{"formula": "ordered Sr0.25Ca0.75Mg", "sg": "P4/mmm", "case": "Zr substituting for Ca (site 1 of 3), 8.33% Zr substitution", "xc": "r²SCAN", "density of electronic states g(E) within roughly 0.4 eV on either side of the Fermi level [states/eV per atom]": 0.805}
{"formula": "C7Hf2NbTa4", "sg": "I4mm", "case": "B substituting for C (site 7 of 7), 14.3% B substitution", "xc": "HSE", "density of electronic states g(E) within roughly 0.4 eV on either side of the Fermi level [states/eV per atom]": 0.234}
{"formula": "HfZr2C3", "sg": "I4/mmm", "case": "P substituting for C (next to 4 Hf and 2 Zr), 1 in 15", "xc": "MS0", "density of electronic states g(E) within roughly 0.4 eV on either side of the Fermi level [states/eV per atom]": 0.148}
{"formula": "Ge4La2MnZn3", "sg": "P-4m2", "case": "neutral H interstitial, 30-atom simulation cell", "xc": "GGA-PBEsol", "density of electronic states g(E) within roughly 0.4 eV on either side of the Fermi level [states/eV per atom]": 0.393, "spin polarisation of the electronic states near the Fermi level [%]": -33.98, "cell spin magnetic moment [Bohr magnetons]": 9.009, "maximum local spin moment [Bohr magnetons]": 3.109}
{"formula": "Ni4Cu2Ag2In3Sn", "sg": "Imm2", "xc": "SG4", "density of electronic states g(E) within roughly 0.4 eV on either side of the Fermi level [states/eV per atom]": 0.462}
{"formula": "Al3Pt2", "sg": "P-3m1", "case": "Bi substituting for Pt, 1 of 12 replaced", "xc": "r²SCAN", "density of electronic states g(E) within roughly 0.4 eV on either side of the Fermi level [states/eV per atom]": 0.224}
{"formula": "TiNiP", "sg": "Pnma", "case": "Co substituting for Ni, 1 in 8", "xc": "SOGGA11", "density of electronic states g(E) within roughly 0.4 eV on either side of the Fermi level [states/eV per atom]": 0.680}
{"formula": "PdPtSn4", "sg": "P4/mmm", "xc": "HSE", "density of electronic states g(E) within roughly 0.4 eV on either side of the Fermi level [states/eV per atom]": 0.261}